{"compound": "uncovered (111) face of CoSi2 with a terminal silicon–cobalt–silicon trilayer", "system": "surface Si atom (bonded to 3 Co and 3 Si, and to C of the adsorbate; level with the adsorbate-free surface's top heavy atom) beside reacted AlMe2Cl (split into CH3AlCl (on Co and Si) and CH3 (on Si)), θ = 0.91 nm⁻²", "method": "PBEsol ΔSCF on r²SCAN+rVV10 geometries", "remark": "its lab check passed, but had no case like this; other products may be lower", "core-level Si 2p3/2 binding energy (from the Fermi level, calibrated to one measured line) [eV]": 99.19, "core-level Si 2p3/2 binding-energy shift (relative to the substrate's own line) [eV]": -0.38}
{"compound": "ordered In0.125Al0.875N", "space_group": "Cm", "system": "substitutional Na on the Al site (NaAl), ordered alloy, Wyckoff position 2a, coordinated by 4 N at an average distance of 1.91 Å, chemical potentials referenced to the elemental phases", "method": "rev-vdW-DF2 with HSE06 band edges", "remark": "not converged with the cell's size; not checked against measurements", "formation energy with Fermi level in mid gap [eV]": 5.58, "most stable charge with Fermi level in mid gap [e]": -2}
{"compound": "gas-phase reaction LaPhCl2 → LaCl2 + Ph", "method": "a collision-limit estimate on CCSD(T)//PBE0-D3(BJ)", "remark": "not checked against measurements", "log10 of an upper bound on the high-pressure rate constant in s⁻¹ (200 °C)": -18.0, "log10 of an upper bound on the high-pressure rate constant in s⁻¹ (300 °C)": -11.6, "log10 of an upper bound on the high-pressure rate constant in s⁻¹ (400 °C)": -7.1}
{"compound": "Si(100)-(2×1), with one H on each dimer atom, carrying the product of Mo(CO)6 → Mo(CO)5* + CO", "system": "reaction Mo(CO)5* + H2 → Mo(CO)4(H2)* + CO, surface cell area 1.18 nm²", "method": "HSE06-D3(BJ)//r²SCAN+rVV10", "remark": "not checked against measurements", "reaction energy (from the separated reactants to the adsorbed products) [eV]": 0.90, "reaction energy (from the separated reactants to the separated products) [eV]": 1.03, "desorption energy of the gaseous product [eV]": 0.13}
{"compound": "NbPSe", "space_group": "Immm", "system": "r2SCAN structure, axes a < b < c", "method": "LAK", "ballistic conductance per area (across the (001) plane) [×10¹⁵ S/m²]": 0.185, "ballistic conductance per area (across the (100) plane) [×10¹⁵ S/m²]": 0.300, "ballistic conductance per area (across the (010) plane) [×10¹⁵ S/m²]": 0.318, "ballistic conductance per area (across the (110) plane) [×10¹⁵ S/m²]": 0.324, "ballistic conductance per area (across the (101) plane) [×10¹⁵ S/m²]": 0.293, "ballistic conductance per area (across the (011) plane) [×10¹⁵ S/m²]": 0.309}
{"compound": "N-doped m-ZrO2 (P21/c), 3.12% of anion sites substituted, with 1.56% compensating O vacancies", "system": "coherent with the polar phase's (111) plane at 0% biaxial strain, in its own energetically preferred orientation, Zr32O61N2 simulation cell", "method": "HSE06 on r²SCAN+rVV10 geometries", "remark": "not checked against measurements; the monoclinic phase is strongly distorted", "theoretical band gap (counting any defect levels) [eV]": 4.7}
{"compound": "a-SiO2 with a surface OH coverage of 4.1 per nm²", "system": "reaction [C4H7O2]* + Hf(NMe2)4 → NMe2* + [C4H7O2]Hf(NMe2)3 (Hf(NMe2)4 = tetrakis(dimethylamido)hafnium) at a full inhibitor layer of butanoic acid (bound by nPrCOOH + OH* → C4H7O2* + H2O; 3.4 per nm²), less one molecule per cell,, surface cell area 1.45 nm²", "method": "rev-vdW-DF2//r²SCAN+rVV10", "remark": "not checked against measurements; one patch of a glass that a learned potential made; the slab has a lower form", "reaction energy (from the separated reactants to the separated products) [eV]": -0.42}
{"compound": "InP (indium(III) phosphide)", "space_group": "F-43m", "system": "uniaxial tension along [111] superimposed on a constant hydrostatic tensile stress of 2 GPa, other stress components relaxed, stress and strain relative to the hydrostatic state", "method": "GGA-PBEsol", "true tensile stress (at 1% tensile strain) [GPa]": 1.00, "true tensile stress (at 2.5% tensile strain) [GPa]": 2.49, "true tensile stress (at 5% tensile strain) [GPa]": 4.80, "true tensile stress (at 7.5% tensile strain) [GPa]": 6.86, "true tensile stress (at 10% tensile strain) [GPa]": 8.53, "true tensile stress (at 12.5% tensile strain) [GPa]": 9.67}
{"compound": "hydroxyl-terminated hexagonal La2O3(0001) with a surface OH density of 10.0 nm⁻²", "system": "reaction O-Hf(C5H5)(NMe2)2* + H2O → O-Hf(C5H5)(NMe2)(OH)* + HNMe2 (co-reactant's ligand exchange; following O-H* + HfCp(NMe2)3 → O-Hf(C5H5)(NMe2)2* + HNMe2; the grafted Hf is bonded to one O and one OH of the surface), 1.20 nm² supercell", "method": "RPBE//r²SCAN+rVV10", "remark": "r2SCAN+rVV10 missed its lab check on barriers; includes a rearrangement after desorption; the barrier may be largely the molecule's release from another site", "overall barrier (largest rise from any state to a later one, desorption included) [eV]": 0.31}
{"compound": "N_O in amorphous In-Zn oxide (In:Zn = 1:5)", "system": "charge +1, as N bonded to an O, with O bonded to Zn at 2.05 Å, Zn at 2.22 Å, In at 2.23 Å, and N bonded to Zn at 2.00 Å, In at 2.19 Å, In at 2.22 Å", "method": "r²SCAN", "remark": "a learned potential made the glass", "O-N bond length [Å]": 1.539, "highest harmonic wavenumber of the defect's atoms, with the host held [cm-1]": 747, "Bader charge of that O [e]": -0.92, "Bader charge of that N [e]": -0.87}
{"compound": "clean TiN(100) surface", "system": "bis(tert-butylimido)bis(dimethylamido)molybdenum adsorbed on a full inhibitor layer of pyridine (bound by pyridine → C5H4N* + ½ H2; 4.5 per nm²), surface cell area 1.78 nm², p = 10 Pa", "method": "transition-state theory on optB88-vdW//r²SCAN+rVV10", "remark": "not checked against measurements; with estimated vibrations", "log10 of the equilibrium fractional coverage by the intact molecule, ignoring reactions (250 °C)": -7.4}
{"compound": "gaseous Mo(CO)3(PH3)⁺", "system": "doublet, cation of: tricarbonyl(phosphine)molybdenum", "method": "r²SCAN-D4//ωB97X-D3(BJ)", "electronic energy of the quartet relative to the doublet [eV]": 0.50}
{"compound": "Ru(EtCp)2 adsorbed on bare Ta(110)", "system": "coverage 0.81 per nm², reacted: split into RuC14H17 (on Ta) and H (on Ta), 3 Ru-C and 1 C-H bonds opened", "method": "rev-vdW-DF2", "remark": "the same calculation in r2SCAN+rVV10 missed its lab check; other products may be lower", "reactive adsorption energy from the gas (negative if exothermic) [eV]": -3.80}
{"compound": "capacitor stack at 0 V (film: wurtzite Al0.75Sc0.25N (0001), both electrodes: Zr-terminated ZrB2 (0001))", "system": "8 cation monolayers, alloy ordered with zigzag chains of the minor cation, misfit taken up by straining the AlB2-type ZrB2, atomically abrupt interfaces, no domain walls", "method": "RPBE on r²SCAN+rVV10 geometries", "remark": "the same calculation in r2SCAN+rVV10 missed its lab check; carriers spilled into the film in r2SCAN+rVV10, so barriers and fields reflect a pinned band edge, not the interface; includes any change in the interface's bonding", "change in the electron barrier on polarization switching (pointing away from the electrode minus toward it) [eV]": -1.81}
{"compound": "amorphous InGaZnO4 (cooled at 270 K/ps)", "system": "O atom (bonded to 1 Ga and 2 Zn at 1.81 to 1.99 Å), defect-free, quenched sample 1", "method": "r²SCAN with semicore states", "remark": "such values missed their lab check; a learned potential made the glass", "quadrupole coupling C_Q of ¹⁷O [MHz]": 4.99}
{"compound": "wurtzite beryllia", "system": "interstitial Mo atom (Mo_i)", "method": "r²SCAN with HSE06 band edges", "remark": "a lower state may be missing; a further charge may be stable", "lowest stable charge [e]": -4}
{"compound": "dissociation of adsorbed HCO into CH* and O* on Al-terminated θ-CuAl2(001)", "method": "rev-vdW-DF2", "remark": "not checked against measurements", "reaction energy (each species adsorbed separately) [eV]": -1.94}
{"compound": "SiH4(ads) on bare monoclinic-phase WO3(001)", "system": "undissociated, 0.92 molecules/nm²", "method": "RPBE-D3//r²SCAN+rVV10", "remark": "not checked against measurements; at best metastable, as a reacted form is lower in r2SCAN+rVV10", "adsorption energy (negative if bound) [eV]": -0.42}
{"compound": "free-standing (111) slab of polar orthorhombic (Pca21) HfO2 with 8 cation layers", "system": "polar axis [001], positive face: F⁻ added, negative face: O → F, 1 each per 45 Å²", "method": "r²SCAN+rVV10", "remark": "not checked against measurements", "mean bond length in cation layer 1 (counted from the polarization's positive face) [Å]": 2.112, "mean bond length in cation layer 2 (counted from the polarization's positive face) [Å]": 2.130, "mean bond length in cation layer 3 (counted from the polarization's positive face) [Å]": 2.132, "mean bond length in cation layer 4 (counted from the polarization's positive face) [Å]": 2.131, "mean bond length in cation layer 5 (counted from the polarization's positive face) [Å]": 2.131, "mean bond length in cation layer 6 (counted from the polarization's positive face) [Å]": 2.131}
{"compound": "the gas-phase dissociative ionization e⁻ + MnCl(CO)4 → MnCl(CO)3⁺ + CO + 2 e⁻", "method": "B2GP-PLYP-D3(BJ)//ωB97X-D3(BJ)", "remark": "not checked against measurements", "thermochemical threshold energy at 0 K [eV]": 8.88}
{"compound": "SiO2 on strained Si0.75Ge0.25(001) lattice-matched in plane to Si", "system": "O atom (bonded to 2 Si at 1.62 to 1.64 Å with an angle of 133°; 3.4 Å from the defect's centre; 3.0 Å into the amorphous SiO2 from the interface) at an O vacancy (charge 0; 0.7 Å into the amorphous SiO2 from the interface) in a stack", "method": "HSE", "remark": "one small model of the interface; the alloy is an ordered stand-in", "intrinsic-atomic-orbital (IAO) charge of O (ground state) [e]": -0.92}
{"compound": "amorphous Ga-Zn oxide (Ga:Zn = 1:1)", "system": "interstitial H (charge 0; as H on metal; nearest metals Zn at 1.8 Å, Zn at 1.9 Å, Zn at 3.0 Å, Ga at 3.2 Å and Zn at 3.3 Å)", "method": "HSE06 on r²SCAN geometries", "remark": "not checked against measurements; a learned potential made the glass; the structure isn't a minimum in HSE06; this form is never the stable one in HSE06", "standard deviation of the whole ESR pattern from In, Ga and H hyperfine splittings [mT]": 15.8, "standard deviation of the whole ESR pattern from In, Ga and H hyperfine splittings (without the nucleus that adds most) [mT]": 1.1, "participation ratio of the spin (as a share of a cell of about 160 atoms)": 0.041}
{"compound": "NH3 adsorbed at the bare (001) face of β-Mo2N", "system": "undissociated, 0.69 molecules/nm²", "method": "vdW-DF2", "remark": "the same calculation in r2SCAN+rVV10 missed its lab check; the surface is metastable, as it has a lower form", "adsorption energy (negative if bound) [eV]": -1.07}
{"compound": "bare W(110) surface", "system": "surface W atom (bonded to 10 W, and to O and C of the adsorbate; 0.1 Å above the adsorbate-free surface's top heavy atom; one of 4 alike) beside reacted W(CO)6 (split into C5O5W (on W) and CO (on W)), θ = 0.88 nm⁻²", "method": "r²SCAN ΔSCF on r²SCAN+rVV10 geometries", "remark": "its lab check passed, but had no case like this; other products may be lower", "core-level W 4f7/2 binding energy (from the Fermi level, calibrated to one measured line) [eV]": 31.34, "core-level W 4f7/2 binding-energy shift (relative to the substrate's own line) [eV]": -0.05, "initial-state part of the W 4f7/2 shift (relative to the substrate's own line) [eV]": 0.09, "final-state (screening) part of the W 4f7/2 shift (relative to the substrate's own line) [eV]": -0.14}